Simulation summary

crystal, symmetry, system, theory, remark, highest phonon wavenumber at q = 0 (without LO–TO splitting) [cm⁻¹]
KLiPdCl6, P312, -, PET-OMat-S (machine-learned potential), without LO-TO splitting, 331
HfIr5Al4, P4/mmm, -, PBEsol, without LO-TO splitting, 438
NbNi3, "Pmmn, orthorhombic", +1% uniaxial strain along [010], PET-OMAD-S (machine-learned potential), without LO-TO splitting, 267
Bi2LaMgNi2, "P-3m1, trigonal", -, r2SCAN, without LO-TO splitting, 224